Calculated properties

Formula  Symmetry  Method  Lattice constant a [Å]  Lattice constant b [Å]  Lattice constant c [Å]  Density [g/cm³]  Mean distance to the nearest neighbour [Å]  Shortest distance between two atoms [Å]
ordered Ta0.5Nb0.5P  Pmm2  DFT-PBEsol  3.317  3.317  11.28  8.984  2.515  2.513